[r²SCAN+rVV10] hydroxylated m-ZrO2(-111) at a bridging OH coverage of 4.5 nm⁻², C atom (bonded to O and Ru; one of 3 alike) of intact adsorbed tricarbonyl(1,3-cyclohexadiene)ruthenium, adsorbed at an areal density of 0.75/nm²: bond length d(C-O) = 1.15 Å, bond length d(C-Ru) = 1.90 Å, height above the topmost non-hydrogen atom of the adsorbate-free surface = 1.7 Å
[r²SCAN+rVV10] hydroxylated α-Al2O3(0001), with 15.3 bridging OH per nm², C atom (in a molecule with no bond to the surface; bonded to O and Ru; one of 3 alike) of intact adsorbed tricarbonyl(1,3-cyclohexadiene)ruthenium, coverage 0.73 per nm²: bond length d(C-O) = 1.15 Å, bond length d(C-Ru) = 1.91 Å, height above the topmost non-hydrogen atom of the adsorbate-free surface = 3.1 Å
[r²SCAN+rVV10] (2×1)-reconstructed Si(100) surface with each dimer atom capped by one H, C atom (in C2HCoO2; bonded to O and Co; one of 2 alike) of the adsorbed product of the step Si-H* + CoCp(CO)2 → Si-Co(CO)2* + CpH, adsorbed at an areal density of 0.85/nm² (remark: the product may have lower forms): bond length d(C-O) = 1.15 Å, bond length d(C-Co) = 1.76 Å, height above the topmost non-hydrogen atom of the adsorbate-free surface = 1.8 Å
[r²SCAN+rVV10] hydroxylated m-HfO2(-111) with 2.3 terminal OH, 2.3 bridging OH and 2.3 H2O per nm², C atom (bonded to O and 2 C; one of 2 alike) of intact adsorbed acetylacetone (enol), adsorbed at an areal density of 0.76/nm² (remark: at best metastable, as a reacted form is lower): bond length d(C-O) = 1.26 Å, shortest C–C bond length = 1.42 Å, upper end of the C–C bond-length range = 1.49 Å, height above the topmost non-hydrogen atom of the adsorbate-free surface = 1.3 Å